crystal & symmetry & case & functional & remark & result & experiment \\
\hline
Ir3B2 & Imma & - & SG4 & - & DOS within ~0.2 eV of E$_F$ 0.355 states/eV per atom & - \\
Ca2PtCuAl4 & Amm2 & on the lattice of Ba2PtCuAl4 & r2SCAN & - & DOS within ~0.2 eV of E$_F$ 0.431 states/eV per atom; isotropic shear modulus μ (Hill approximation) 19.67 GPa; VRH Young's modulus 43.14 GPa; VRH Poisson's ratio 0.097; longitudinal sound speed in the polycrystalline material 3.383 km s⁻¹; polycrystalline shear wave velocity 2.261 km s⁻¹ & - \\
cubic ScOs$_2$ & Fd$\bar{3}$m, cubic & keeping the NpOs$_2$ lattice & WC & - & DOS within ~0.2 eV of E$_F$ 1.041 states/eV per atom & - \\
cubic TiTa$_2$Mo & Fm$\bar{3}$m, cubic & - & rMS-RPBEl & - & DOS within ~0.2 eV of E$_F$ 1.455 states/eV per atom; Fermi velocity averaged over the Fermi surface 4.546 10⁵ m/s; structural energy difference relative to the Immm form 36.20 meV atom⁻¹ & - \\
V6O & P-31m & - & PBEsol & - & DOS within ~0.2 eV of E$_F$ 1.407 states/eV per atom & - \\
orthorhombic Y$_2$Fe$_3$CoGe$_4$ & C222, orthorhombic & - & PBEsol & - & DOS within ~0.2 eV of E$_F$ 0.776 states/eV per atom; spin polarization around the Fermi energy -24.72 %; largest local spin magnetic moment μ$_{spin}$ 0.534 μ_B & - \\
tetragonal Hf$_7$Mo & I4/mmm, tetragonal & - & OFR2 & - & DOS within ~0.2 eV of E$_F$ 1.508 states/eV per atom & - \\
hexagonal MoMnNi$_6$ & P$\bar{6}$m2, hexagonal & - & r2SCAN+rVV10 & - & DOS within ~0.2 eV of E$_F$ 0.813 states/eV per atom; spin polarization around the Fermi energy 19.92 %; largest local spin magnetic moment μ$_{spin}$ 3.784 μ_B & - \\
monoclinic ZrW$_2$TaSi$_4$ & C2/m, monoclinic & - & PBEsol & - & DOS within ~0.2 eV of E$_F$ 0.591 states/eV per atom & - \\
tetragonal Ti$_3$AuIn$_2$ & P4/mmm, tetragonal & (001)-plane biaxial strain: +3%, cell clamped out of plane & rMS-RPBEl & - & DOS within ~0.2 eV of E$_F$ 0.931 states/eV per atom; energy difference ΔE with respect to the unstrained lattice 22.46 meV atom⁻¹; mean in-plane stress σ$_∥$ (positive = tensile) 6.597 GPa & - \\
monoclinic Pt$_2$TaS$_6$ & C2/m, monoclinic & - & r2SCAN & - & DOS within ~0.2 eV of E$_F$ 0.549 states/eV per atom & - \\
monoclinic Zr$_2$S$_3$ & C2/m, monoclinic & [100] axis strained uniaxially by -2.25% & TM & - & DOS within ~0.2 eV of E$_F$ 0.466 states/eV per atom & - \\
TiNi3SiGe & P-6m2 & - & PBEsol+SOC & - & DOS within ~0.2 eV of E$_F$ 0.723 states/eV per atom & - \\
EuCo4P3 & P4/mmm & -2% biaxial strain in the (001) plane & PBEsol & - & DOS within ~0.2 eV of E$_F$ 0.540 states/eV per atom; spin polarization around the Fermi energy 22.70 %; largest local spin magnetic moment μ$_{spin}$ 6.671 μ_B; energy difference ΔE with respect to the unstrained lattice 10.09 meV atom⁻¹; mean in-plane stress σ$_∥$ (positive = tensile) -6.347 GPa & - \\
orthorhombic Co$_2$Pd$_3$Fe & Pmm2, orthorhombic & [001] axis strained uniaxially by -1.5% & AM05 & - & DOS within ~0.2 eV of E$_F$ 1.003 states/eV per atom; spin polarization around the Fermi energy -72.72 %; largest local spin magnetic moment μ$_{spin}$ 2.925 μ_B & - \\
TiAlMo5 & Fmm2 & at 6 GPa & LDA & - & DOS within ~0.2 eV of E$_F$ 0.700 states/eV per atom & - \\
hexagonal HfTiAsB & P6$_3$mc, hexagonal & keeping the HfTiAsP lattice & LDA+SOC & - & DOS within ~0.2 eV of E$_F$ 0.422 states/eV per atom & - \\
orthorhombic Mg$_4$PtRh & Cmmm, orthorhombic & - & HSE12s & - & DOS within ~0.2 eV of E$_F$ 0.190 states/eV per atom & - \\
rhombohedral CoSnO$_3$ & R$\bar{3}$, rhombohedral & [0001] axis strained uniaxially by -1% & LDA & - & DOS within ~0.2 eV of E$_F$ 0.887 states/eV per atom; spin polarization around the Fermi energy -99.72 %; largest local spin magnetic moment μ$_{spin}$ 2.545 μ_B & - \\
tetragonal Ni$_2$MnGa & I4/mmm, tetragonal & at 15 GPa & PBEsol & doubtful: the average over energy may be far from the value at the Fermi level itself, and can even change the other way & DOS within ~0.2 eV of E$_F$ 0.494 states/eV per atom; spin polarization around the Fermi energy -5.86 % & - \\
rhombohedral SrTiH$_4$ & R$\bar{3}$m, rhombohedral & - & HSE06 & - & DOS within ~0.2 eV of E$_F$ 0.189 states/eV per atom; isotropic shear modulus μ (Hill approximation) 44.04 GPa; VRH Young's modulus 110.1 GPa; single-crystal elastic constant C11 116.4 GPa; single-crystal elastic constant C12 46.32 GPa; single-crystal elastic constant C13 40.29 GPa & - \\
tetragonal MnTe & P4/nmm, tetragonal & keeping the CoTe lattice & rVV10 & - & DOS within ~0.2 eV of E$_F$ 0.791 states/eV per atom; Fermi velocity averaged over the Fermi surface 2.686 10⁵ m/s; spin polarization around the Fermi energy 25.76 %; largest local spin magnetic moment μ$_{spin}$ 1.710 μ_B & unstrained MnTe (NiAs type, P63/mmc): ordered moment 5 μB (for Mn) \\
tetragonal ScFe$_2$CoC & P4/mmm, tetragonal & - & HSE06 & - & DOS within ~0.2 eV of E$_F$ 0.295 states/eV per atom; spin polarization around the Fermi energy -69.08 %; largest local spin magnetic moment μ$_{spin}$ 2.804 μ_B & - \\
tetragonal LiNi$_2$Al & P4/mmm, tetragonal & - & WC & - & DOS within ~0.2 eV of E$_F$ 0.431 states/eV per atom; Fermi velocity averaged over the Fermi surface 4.724 10⁵ m/s & - \\
tetragonal CeLaCd$_3$Pb$_3$ & P$\bar{4}$m2, tetragonal & (100)-plane biaxial strain: +2.4%, cell clamped out of plane & PBEsol & - & DOS within ~0.2 eV of E$_F$ 1.481 states/eV per atom; energy difference ΔE with respect to the unstrained lattice 11.46 meV atom⁻¹; mean in-plane stress σ$_∥$ (positive = tensile) 2.846 GPa & - \\
monoclinic Pt$_2$CoNiAl$_6$ & Pm, monoclinic & (001)-plane biaxial strain: +4.5%, cell clamped out of plane & WC & - & DOS within ~0.2 eV of E$_F$ 0.338 states/eV per atom & - \\
orthorhombic Nb$_5$Ir & Cmmm, orthorhombic & - & r2SCAN & - & DOS within ~0.2 eV of E$_F$ 0.555 states/eV per atom & - \\
Ca2AgGe2 & C2/m & on the lattice of Ca2CuGe2 & r2SCAN & - & DOS within ~0.2 eV of E$_F$ 0.290 states/eV per atom & - \\
hexagonal ScV$_2$ & P6/mmm, hexagonal & +1% equibiaxial strain in (0001) & LDA & - & DOS within ~0.2 eV of E$_F$ 1.125 states/eV per atom; Fermi velocity averaged over the Fermi surface 2.641 10⁵ m/s; energy difference ΔE with respect to the unstrained lattice 2.280 meV atom⁻¹; mean in-plane stress σ$_∥$ (positive = tensile) 2.401 GPa & - \\
PtNi3S6 & R3 & - & rVV10 & - & DOS within ~0.2 eV of E$_F$ 0.612 states/eV per atom & - \\
rhombohedral Y$_4$Zn$_2$Al & R$\bar{3}$m, rhombohedral & keeping the Ca$_4$Zn$_2$Al lattice & r2SCAN & - & DOS within ~0.2 eV of E$_F$ 1.051 states/eV per atom & - \\
rhombohedral Mg$_2$CoZn$_3$ & R$\bar{3}$m, rhombohedral & - & PBEsol & - & DOS within ~0.2 eV of E$_F$ 0.508 states/eV per atom; isotropic shear modulus μ (Hill approximation) 58.21 GPa; VRH Young's modulus 145.3 GPa; single-crystal elastic constant C11 167.5 GPa; single-crystal elastic constant C12 62.13 GPa; single-crystal elastic constant C13 51.13 GPa & - \\